We ran PBEsol on IrCu (Pm-3m) and found that its formation energy is 0.3 eV per atom. We ran MS2 on In7AlAs8 (Pmm2) (remark: doubtful: it includes the strain energy of another functional's geometry) and found that its formation energy is -0.3 eV per atom. When TaNbMo (P3m1) is calculated with PW91, the formation energy is -0.1 eV per atom. We ran PBE on GeSc2Se2Te2 (I-4m2) and found that its formation energy is -0.9 eV per atom. We ran LDA on SnWO5 (tin tungsten oxide) (Pm) (remark: doubtful: it includes the strain energy of another functional's geometry) and found that its formation energy is -2.1 eV per atom. We ran optB86b-vdW on NbWS4 (niobium tungsten sulfide) (Cm) (remark: doubtful: it includes the strain energy of another functional's geometry) and found that its formation energy is -1.1 eV per atom. We ran PBEsol on Pb3Si7 (R3m) and found that its formation energy is 0.4 eV per atom. When Tb3CoPt2Ga3 intermetallic (P-62m) is calculated with PBE, the formation energy is -0.9 eV per atom.